Calculated properties

With PBE, we obtain for Mn₈Ni₆P₇ (P-6) a lattice constant a of 9.163 Å and a cell length c of 3.425 Å.
With rev-vdW-DF2, we obtain for MoSn₂S₆ (C2/m) a lattice constant a of 13.03 Å, a b lattice parameter of 3.531 Å, a cell length c of 8.575 Å, a crystallographic density Dx of 4.508 g/cm^3, a mean nearest-neighbour distance of 2.485 Å and an interaxial angle β in the conventional cell of 101.0 degrees.
Calculations on SiGeN₂F₂ (Cmmm) (at 6 GPa) with PBE+D3(BJ) yield a lattice constant a of 5.793 Å, a b lattice parameter of 7.076 Å, a cell length c of 2.834 Å, a crystallographic density Dx of 4.767 g/cm^3, a mean nearest-neighbour distance of 1.865 Å and a longest N–X distance (X = first-shell neighbor) of 1.809 Å.
With rev-vdW-DF2, we obtain for AlB₂P₃ (Cmcm) (at 3 GPa) a lattice constant a of 3.361 Å, a b lattice parameter of 18.25 Å, a cell length c of 6.377 Å, a crystallographic density Dx of 2.404 g/cm^3, a mean nearest-neighbour distance of 1.908 Å and a d_min(B–first shell) of 1.837 Å.
With PBE, we obtain for Tb₂MnSb₂ (Cmcm) a lattice constant a of 4.616 Å, a b lattice parameter of 8.067 Å and a cell length c of 13.58 Å.
Calculations on Ga₅As₃Sb₂ (R3m) with PBE yield a lattice constant a of 4.204 Å, a cell length c of 51.47 Å, a crystallographic density Dx of 5.167 g/cm^3, a mean nearest-neighbour distance of 2.528 Å, a d_min(As–first shell) of 2.485 Å and a longest As–X distance (X = first-shell neighbor) of 2.549 Å.
Calculations on Mg₂GeSnN₄ (Pc) (ε_biax = -1% in the (001) plane) with PBE yield a lattice constant a of 5.332 Å, a b lattice parameter of 6.756 Å, a cell length c of 5.788 Å, a crystallographic density Dx of 4.715 g/cm^3, a mean nearest-neighbour distance of 1.977 Å and a d_min(N–first shell) of 1.874 Å.
Calculations on HfTiNbN₃ (I4mm) (ε_biax = +3% in the (110) plane) with PBEsol yield a lattice constant a of 3.123 Å, a cell length c of 13.56 Å, a crystallographic density Dx of 9.079 g/cm^3, a mean nearest-neighbour distance of 2.156 Å, a d_min(Ti–first shell) of 2.151 Å and a longest Ti–X distance (X = first-shell neighbor) of 2.397 Å.
With PBEsol, we obtain for La₂ScGaO₆ (Fm-3m) (at 10 GPa) a lattice constant a of 7.759 Å, a crystallographic density Dx of 6.946 g/cm^3, a mean nearest-neighbour distance of 2.075 Å, a d_min(La–first shell) of 2.744 Å, a longest La–X distance (X = first-shell neighbor) of 2.744 Å and a relative volume change of -4.765 %.
Calculations on Bi2FeAlO6 (P4/mmm) (at 12 GPa) with PBE yield a lattice constant a of 3.738 Å, a cell length c of 7.535 Å, a crystallographic density Dx of 9.410 g/cm^3, a mean nearest-neighbour distance of 2.021 Å, a d_min(Al–first shell) of 1.858 Å and a longest Al–X distance (X = first-shell neighbor) of 1.869 Å.
Calculations on KLiTi4O8 (F-43m) with PBE yield a lattice constant a of 8.780 Å, a crystallographic density Dx of 3.587 g/cm^3 and a mean nearest-neighbour distance of 2.050 Å.
Calculations on In₂B₄N₃P₃ (Amm2) (at 2 GPa) with PBE+D3(BJ) yield a lattice constant a of 6.369 Å, a b lattice parameter of 3.171 Å, a cell length c of 17.07 Å, a crystallographic density Dx of 3.928 g/cm^3, a mean nearest-neighbour distance of 1.692 Å and a d_min(In–first shell) of 1.975 Å.